compound & system & functional & remark & result \\
\hline
N diffusion along the coincidence interface of W(001) with TiN(001) & matched at 8:9 surface cells, rotated by 45°, TiN strained by -0.2% and -0.2% & r²SCAN & this method missed its lab check; an idealized interface; metastable, as the host can rebuild around the defect & energy of the substitutional N above the most stable state of N there 1.00 eV \\
N diffusion along the Σ = 5 symmetrical [001] tilt boundary on the (310) plane in body-centred cubic W & - & r²SCAN & this method missed its lab check & energy of the substitutional N above the most stable state of N there 1.91 eV; energy of the interstitial N above the most stable state of N there 0.00 eV \\
N diffusion along the (11-24)[1-100] symmetric tilt grain boundary in hcp Ru & - & GGA-PBEsol & the same calculation in r2SCAN missed its lab check & energy of the substitutional N above the most stable state of N there 1.07 eV; energy of the interstitial N above the most stable state of N there 0.00 eV \\
N diffusion along the Ir(111)/Ti-terminated TiN(111) coincidence interface & matched at 16:13 surface cells, rotated by 13.9°, TiN strained by 0.8% and 0.8% & RPBE & the same calculation in r2SCAN missed its lab check; an idealized interface & energy of the substitutional N above the most stable state of N there 0.81 eV; energy of the interstitial N above the most stable state of N there 0.00 eV \\
migration of N atoms through the bulk iridium lattice & - & RPBE & the same calculation in r2SCAN missed its lab check & energy of the substitutional N above the most stable state of N there 0.81 eV; energy of the interstitial N above the most stable state of N there 0.00 eV \\